First-principles data

Q: What does harmonic transition-state theory on r²SCAN+rVV10//rev-vdW-DF2 give for AlF(ads) → Al(ads) + F(ads) on Al3Ta(110) (Al termination) (remark: the same calculation in rev-vdW-DF2 missed its lab check on barriers)?
A: The 200 °C forward rate constant, log10(k/s⁻¹) is 10.4, the 300 °C forward rate constant, log10(k/s⁻¹) is 10.7, the 400 °C forward rate constant, log10(k/s⁻¹) is 10.9, the log10 of the reverse rate coefficient in s⁻¹ per surface site at 300 °C, for unit coverages of the reacting species is 9.5 and the log10 γ at 300 °C, γ = reaction probability per gas-surface collision is 0.0.

Task: estimate the ωB97M-V without VV10//ωB97X-D3(BJ) result for gaseous ReBr2 (name: rhenium dibromide).
Answer: electric dipole moment 0.00 D

Q: What does ωB97M-V//r²SCAN+rVV10 give for atomic N on H/Si(110) with a single H bonded to each top Si atom (at an adsorbate coverage of 0.80 per square nanometre) (remark: not checked against measurements; at best metastable, as a reacted form is lower in r2SCAN+rVV10; a bond of the surface opens)?
A: The binding energy to the surface (negative if bound) is -3.82 eV and the adsorption energy referenced to half a gas-phase N2 molecule is 1.19 eV.

Q: What does r²SCAN+rVV10 give for wurtzite GaN:Be (12.5% of cation sites) with compensating N vacancies (4.17% of N sites) (zero stress, one Ga42Be6N46 SQS supercell, coherent switching path through the planar layered-hexagonal structure)?
A: The average relative displacement of anions and cations on polarization reversal is 1.261 Å and the effective charge per anion over the polarization reversal path is -2.94 e.